{"formula": "c-In2O3", "case": "indium-site silicon adjacent to indium-site gallium, charge +1, C1 symmetry, local vibrational mode: the 2nd highest of 4 found about its light atoms, mainly a stretch of O-Si", "xc": "RPBE at r2SCAN's lattice", "remark": "its lab check passed, but had no case like this", "harmonic vibrational frequency [cm⁻¹]": 732}
{"formula": "Ti3SiC2", "sg": "P6_3/mmc", "case": "O_i diffusion, at rest O takes a site of C and pushes that atom out, at the highest saddle for diffusion within the (001) plane, O next to 1 Si and 1 Ti, host Si displaced off the lattice sites", "xc": "r2SCAN", "ħω of O (softer of two modes perpendicular to the path, fixed host) [meV]": 20, "higher vibrational energy ħω of O perpendicular to the migration path (host atoms fixed) [meV]": 85}
{"formula": "amorphous mixed oxide of indium, gallium and zinc in the atomic proportions 1:3:6", "case": "H atom (neighbours Ga at 1.62 Å (which has 3 O), Zn at 1.77 Å (3 O); nearest O at 2.66 and 2.70 Å) at an O vacancy holding one H (charge +1; as H on metal; the missing O was bonded to 1 Ga and 3 Zn; nearest metals Ga at 1.7 Å, Zn at 2.0 Å, Zn at 2.1 Å, Zn at 2.6 Å and Zn at 3.4 Å)", "xc": "HSE06 on r2SCAN geometries", "remark": "such values missed their lab check, which had only other elements; a learned potential made the glass", "²H quadrupole coupling constant C_Q [MHz]": 0.073, "EFG tensor asymmetry": 0.33}
{"formula": "α-cristobalite SiO2(101) surface with 4.9 NH2 groups per nm²", "case": "surface N atom (bonded to 3 H and Si; donating an H bond to Br, donating an H bond to N; 0.1 Å below the adsorbate-free surface's top heavy atom) beside reacted HBr (split into Br (with no bond to the surface) and H (on N)), 0.61 nm⁻² coverage", "xc": "r2SCAN on r2SCAN+rVV10 geometries", "remark": "one of several forms of this termination; the surface is metastable, as it has a lower form; other products may be lower", "ground-state Bader charge of N [e]": -1.54, "final-state Bader charge of N, including the core-hole charge [e]": -1.47}
{"formula": "amorphous mixed oxide of indium, gallium and zinc in the atomic proportions 10:1:1", "case": "In atom (with a share of the trapped electrons; neighbours O at 2.11, 2.15, 2.17 and 2.23 Å; nearest metal In at 2.93 Å; 2.76 Å from the defect) at interstitial H (charge -1; as a hydroxyl; nearest metals In at 2.5 Å, In at 2.7 Å, In at 2.8 Å, Ga at 2.8 Å and Ga at 2.9 Å)", "xc": "r2SCAN", "remark": "a learned potential made the glass; it may ionize in a larger cell; metals trap two of the electrons, and in HSE06 such forms are almost never as stable as charge +1", "additional s electron count in the atom's sphere compared with its defect-free value": 0.09}
{"formula": "fragmentation of adsorbed MoO2Br2 into adsorbed MoOBr2 and one oxygen adatom on the Si-terminated (112) face of tetragonal MoSi2 with silicon predeposited at an areal density of 16.9 atoms/nm²", "case": "1.24 nm² surface supercell", "xc": "harmonic transition-state theory on RPBE//rev-vdW-DF2", "remark": "the layer has a lower arrangement that the search missed; the barrier may be too high, as the path starts above the reactants' lowest state; the surface itself rearranges; counts from the reactant's rearranged layer; the top may be too high, as its layer is in a higher form than the reactant's; may be too fast, as any rise to the separated fragments isn't counted", "log10 of the fraction of gas-phase collisions with the surface that lead to reaction at 300 °C": -1.9}
{"formula": "the reaction MoO2(acac)2* → MoO2(CH3C(O)CHC(CH2)O)(acac)* + H* on Mo(321) precovered with 5.4 CH3 per nm²", "case": "1.67 nm² cell, acac: acetylacetonate", "xc": "harmonic transition-state theory on r2SCAN+rVV10//rev-vdW-DF2", "remark": "the same calculation in rev-vdW-DF2 missed its lab check on clean surfaces' barriers; a stray imaginary mode, so a lower structure may lie near; the layer rearranges into a higher form than its reference, and a lower one may exist; the search may have missed a lower arrangement of the layer; may be too fast, as any rise to the separated fragments isn't counted", "log10(reaction probability per collision from the gas) at 300 °C, site blocking by the layer ignored": 0.0}
{"formula": "the reaction SiH3SiH2SiH2* → SiH3SiH2* + SiH2* on Ni/Si-terminated NiSi(010) (axes b < a < c)", "xc": "harmonic transition-state theory on optB88-vdW//rev-vdW-DF2", "remark": "the same calculation in rev-vdW-DF2 missed its lab check on barriers; the barrier may be far too high, as the path may not begin at the reactant's lowest pose", "log10 of the reverse rate constant in s⁻¹ at 300 °C, per site at unit coverages": 1.9}
{"formula": "Al", "sg": "Fm-3m", "case": "random substitution of aluminum by indium, 5.8 defects per 100 lattice sites", "xc": "PBEsol", "r.m.s. atomic displacement √⟨u²⟩ relative to the lattice sites [Å]": 0.08, "largest principal lattice strain in any cell vs. the perfect crystal at the same volume (±2 points) [%]": 0.3}
{"formula": "Si2N2O", "sg": "Cmc21", "case": "N on O's site, net spin 2 μB at charge +1 and 1 μB at charge 0, in a metastable form at charge 0", "xc": "HISS", "mass-weighted structural difference ΔQ = (Σ m_i ΔR_i²)^½ between charge states +1 and 0 [amu^½ Å]": 1.68, "maximum atomic displacement between charge states +1 and 0 [Å]": 0.26}
{"formula": "amorphous ternary oxide containing indium and gallium in a mole ratio of 1 to 5", "case": "O atom (bonded to 3 Ga at 1.84 to 1.89 Å) (the lower in coupling of 2 such), quenched sample no. 8, free of defects", "xc": "LAK on r2SCAN geometries", "remark": "such values missed their lab check; a learned potential made the glass", "C_Q (e²qQ/h) of ¹⁷O [MHz]": 4.27}
{"formula": "anatase TiO2", "sg": "I4_1/amd", "case": "titanium-site chromium, spin state with total moment 1 μB for defect charge +1 and 2 μB for defect charge 0", "xc": "HSE06", "remark": "the host also self-traps holes; such energies were too low in their lab check", "vertical PL energy, valence band hole captured by the defect at q = 0 [eV]": 0.18, "vertical optical transition energy for hole ionization at q = +1 [eV]": 2.54}
{"formula": "gas-phase conversion of MoO2(CH3O)Cl to MoO2(CH3O)2 via protonolysis by CH3OH with release of HCl", "xc": "CCSD(T)//ωB97X-D3(BJ)", "remark": "the same calculation in ωB97M-V missed its lab check on transition metals' reaction enthalpies", "enthalpy change of the reaction at 298 K [kJ/mol]": 17.9}
{"formula": "ordered PbZr0.5Ti0.5O3", "sg": "R3m", "case": "oxygen-site arsenic, Wyckoff site 9b, coordinated by 1 Zr, 1 Ti and 1 Pb at an average distance of 2.19 Å, growth conditions most favorable for this defect, Δμ_As = -0.07 eV and Δμ_O = -2.35 eV relative to the elemental phases", "xc": "r2SCAN with HSE06 band edges", "remark": "not checked against measurements", "formation energy at the VBM for charge state +6 [eV]": -6.54}
{"formula": "HfSSe/SnS2 heterobilayer (top/bottom) in AbC/CaB stacking, upper layer Se-Hf-S bottom to top", "case": "stacking sequence read from the bottom up, capital letters denote anions, lattice-matched by strain", "xc": "rev-vdW-DF2", "remark": "not checked against measurements", "electrostatic potential of the top vacuum region relative to the bottom one [mV]": -56.6}
{"formula": "hydroxylated alpha-phase Al2O3 (0001) with 15.3 × 10¹⁴ bridging OH groups per cm²", "case": "surface O atom (bonded to H and 2 Al, and to Al of the adsorbate; donating 2 H bonds to O; level with the adsorbate-free surface's top heavy atom; one of 3 alike) beside intact adsorbed Al2Cl6, 0.73 nm⁻² coverage", "xc": "r2SCAN ΔSCF on r2SCAN+rVV10 geometries", "remark": "its lab check passed, but had no case like this; partly dissociated, with a bond stretched by over 18%", "binding energy E_b of the oxygen 1s level with respect to the vacuum level of the surface without adsorbates (calibrated to one measured line) [eV]": 536.49, "O 1s core-level shift with respect to the substrate line [eV]": 2.25, "O 1s XPS shift due to initial-state effects, measured from the substrate's own peak [eV]": 1.65, "relaxation contribution to the O 1s chemical shift with respect to the substrate peak [eV]": 0.60}
{"formula": "self-trapped holes (a peroxide at charge +2) in amorphous In-Zn oxide (In:Zn = 5:1)", "case": "on atoms within a few Å of an O site at the top of the valence band, originally bonded to In at 2.16 Å, In at 2.16 Å, In at 2.25 Å, In at 2.49 Å", "xc": "HSE06", "remark": "a learned potential made the glass; not checked against measurements, and a related check on crystals missed; a single hole may be bound too weakly; one site in one model", "effective two-electron correlation energy (U_eff) [eV]": -0.51}
{"formula": "C", "sg": "Fd-3m", "case": "substitutional gold atom, charge +2, spin 1/2, about C3v symmetry, nucleus: C with 4 C at 1.50 to 1.56 Å and 1 Au at 2.54 Å, 1.5 Å from the atom with the most spin, mean of 3 alike", "xc": "HSE06", "¹³C isotropic hyperfine parameter a_iso [MHz]": -18.9, "¹³C anisotropic hyperfine parameter b (A∥ = a + 2b) [MHz]": 1.65, "Voronoi spin population of the atom [electrons]": 0.002, "site-projected net spin of s character (PAW sphere) [electrons]": -0.003, "p contribution to the site's PAW-sphere spin magnetisation [electrons]": -0.007}
{"formula": "Si(100)-(2×1) with one OH and one H coadsorbed on each dimer in a non-alternating arrangement along the row", "case": "N atom (in a molecule with no bond to the surface; bonded to 3 C; accepting an H bond from O) of intact adsorbed NEt3, 0.85 nm⁻² coverage", "xc": "r2SCAN on r2SCAN+rVV10 geometries", "remark": "the surface is metastable, as it has a lower form", "ground-state Bader charge of N [e]": -1.11, "final-state Bader charge of N, including the core-hole charge [e]": -1.13, "adsorbate's uptake of Bader electrons in response to core ionisation (overstates the charge transfer)": 0.13}
{"formula": "4H-SiC", "case": "oxygen in an interstitial position adjacent to a carbon interstitial, spin state with total moment 1 μB for defect charge +1 and 0 μB for defect charge 0", "xc": "HISS", "remark": "such values missed their lab check", "spectral width of the emission at T = 0 K (e⁻ capture, initial q = +1) [eV]": 0.28, "photoluminescence linewidth at 0 K for recombination of a valence-band hole with the defect in charge state 0 [eV]": 0.52}
{"formula": "amorphous ternary oxide containing indium and zinc in a mole ratio of 2 to 1", "case": "O atom (bonded to 3 In; 2.71 Å from the defect) at interstitial H (charge -1; as H on metal; nearest metals In at 1.9 Å, In at 2.0 Å, Zn at 2.9 Å, In at 3.1 Å and In at 3.1 Å)", "xc": "r2SCAN", "remark": "not checked against measurements; a learned potential made the glass; usually not the lowest form at this charge; without the cell's charged background, about 0.2 eV higher per unit of positive charge; with the core hole its sign may differ", "O 1s binding energy shift without final-state effects, relative to the O average in the defect-free film [eV]": 0.00, "O 1s BE shift (initial state only, same atom, defective minus pristine) [eV]": -0.01}
{"formula": "monoclinic ZrO2", "sg": "P2_1/c", "case": "oxygen-site chlorine adjacent to zirconium-site calcium, charge -1, on the O site with 3 Zr at 2.05 to 2.16 Å, atom: Cl with 4 Zr at 2.43 to 3.25 Å, 9 O at 2.62 to 3.03 Å and 1 Ca at 2.66 Å, part of the defect", "xc": "PBEsol ΔSCF on r2SCAN geometries", "remark": "such values missed their lab check, which had only other elements", "Cl 2p core-level binding energy shift relative to substitutional Cl on the O site in charge state +1 [eV]": -0.57}
{"formula": "interstitial hydrogen close to the interface of a-HfO2 on 1L WS2", "case": "0.4 Å into the monolayer WS2 from interface 1, bonded to 1 O at charge +1, bonded to 1 Hf at charge -1, Fermi level at the VBM of monolayer WS2, against H2 molecules", "xc": "HSE06+D3(BJ)", "remark": "one site in one model; its depth differs with its charge; not checked against measurements", "formation energy for a defect charge of -1 [eV]": 2.37}
{"formula": "oxidative reaction of H2O2 with the Si–H bond of the silicon model cluster SiH(SiH3)F–H in aqueous medium", "case": "3 extra explicit H2O, [etchant] = 1 M, multistep oxidation pathway", "xc": "DLPNO-CCSD(T)/CBS//B3LYP-D4 plus ωB97M-V/SMD solvation", "remark": "this method missed its lab check; in ωB97M-V/SMD it lies below a neighboring minimum, so is no barrier from that side", "relative Gibbs energy of TS1 (Si-O bond forming and H transfer, 25 °C, separated reactants taken as zero) [kJ/mol]": 51.0}
{"formula": "gaseous BCl2(NC4H8)", "case": "name: dichloro(pyrrolidino)borane", "xc": "G0W0@ωB97X-D3(BJ)//ωB97X-D3(BJ)", "remark": "not checked against measurements", "electron binding energy of occupied level 17, numbered downward from the highest with degenerate levels taken together [eV]": 20.3, "electron binding energy of occupied level 18, numbered downward from the highest with degenerate levels taken together [eV]": 23.8, "electron binding energy of occupied level 19, numbered downward from the highest with degenerate levels taken together [eV]": 24.8, "electron binding energy of occupied level 20, numbered downward from the highest with degenerate levels taken together [eV]": 24.9, "electron binding energy of occupied level 21, numbered downward from the highest with degenerate levels taken together [eV]": 25.8, "electron binding energy of occupied level 22, numbered downward from the highest with degenerate levels taken together [eV]": 29.0}
{"formula": "ordered In0.5Al0.5P", "sg": "P-4m2", "case": "indium-site tantalum", "xc": "r2SCAN", "minimum Ta–P interatomic distance in charge state +2 [Å]": 2.42, "off-centre displacement of the Ta atom at charge +2 [Å]": 0.02, "minimum Ta–P interatomic distance in charge state +1 [Å]": 2.45, "off-centre displacement of the Ta atom at charge +1 [Å]": 0.01, "minimum Ta–P interatomic distance in charge state 0 [Å]": 2.46, "off-centre displacement of the Ta atom at charge 0 [Å]": 0.01}
{"formula": "the aqueous cleavage of the Sn-O bond of Sn(CH3)(OH)2-OSn(OH)2CH3 (a cluster model of a tin-oxo resist) by oxalic acid", "case": "3 further explicit waters, etchant at 1 mol/L, a path on which the metal first binds the new group", "xc": "r2SCAN-D4/SMD//B3LYP-D4", "remark": "this method missed its lab check; the metal has fewer neighbors than in many solids, so may react far more easily than its film; the metal may hold too few waters; ωB97M-V's barriers on metals are below measured ones; forms with a further bridge, which can be much lower, were left out", "Gibbs free energy barrier at 25 °C (largest rise from the reactants or any preceding minimum) [kJ/mol]": 37.8, "base-10 logarithm of the per-bond Eyring rate in s⁻¹ at 25 °C and an etchant concentration of 1 mol L⁻¹": 6.2}
{"formula": "metathesis reaction WO(CH3)F3 + Al(CH3)3 → WO(CH3)2F2 + Al(CH3)2F in the gas phase", "xc": "PW6B95-D3(BJ)//ωB97X-D3(BJ)", "remark": "not checked against measurements", "enthalpy change of the reaction at 298 K [kJ/mol]": -55.2}
{"formula": "polar o-phase (Pca21) HfO2 (101) film with 4 layers of metal ions and vacuum on both sides", "case": "P along c, adsorption of 1 OH⁻ on the P+ surface and 1 H⁺ on the P− surface per 36 Å²", "xc": "LDA on r2SCAN+rVV10 geometries", "remark": "not checked against measurements; the bare film is only metastable", "adsorption energy ΔE_ads of H2O on the bare slab, normalized per pair of surface charges added (negative if stabilizing) [eV]": -2.913}
{"formula": "single Hf adatom at an A step (with a square microfacet) of Pd(111)", "xc": "r2SCAN+rVV10", "remark": "this method missed its lab check on metal adatoms; the adatom is metastable, as it's lower once it enters or rearranges the surface; the slab's magnetism may be an artefact", "adatom adsorption energy at the lower step edge, referenced to the isolated atom (negative if bound) [eV]": -9.110}
{"formula": "otherwise clean Si0.25Ge0.75(001)-2×1", "case": "band of the bend of SiH bonded to two Ge and Si (the lower in wavenumber of 2 such; one mode per cell) at the reacting site before the step Cl* + H* → HCl(g) (at neighbouring atoms of two dimers in one row (Si-Cl and Si-H)), 2.5 nm² cell", "xc": "r2SCAN+rVV10", "remark": "not checked against measurements", "surface-normal component of the infrared intensity per cell [km/mol]": 0.0}
{"formula": "bulk BAs (F-43m) in which Be substitutes for 3.12% of the B (N_Be = 1.1×10²¹ cm⁻³)", "case": "periodically doped with neutral impurities, r2SCAN cell parameters from before doping, excluding SOC", "xc": "HSE06 on r2SCAN geometries", "remark": "not checked against measurements", "shift of the valence band maximum on doping, referenced to the host atomic cores [eV]": 0.165, "Bloch character retained by the valence band edge [%]": 96, "percentage contribution of beryllium to the valence band maximum (VBM) [%]": 2.3, "dopant-induced CB edge shift (host-core reference) [eV]": 0.077, "unfolded weight at the conduction band edge E_c [%]": 98, "Be character at the bottom of the conduction band [%]": 0.8}